PBE0-D3(BJ) gives the gas-phase reaction SnCl3I → SnCl2I + Cl a d_reactant(Sn-Cl), leaving ligand of 2.299 Å, a total Wiberg-Mayer bond index to the leaving ligand of 0.84, a compliance-based force constant of the bond that breaks of 241 N/m, a net Bader charge on the leaving group in the reactant of -0.53 e and a ΔE_elec for dissociation into unrelaxed fragments of 345 kJ/mol.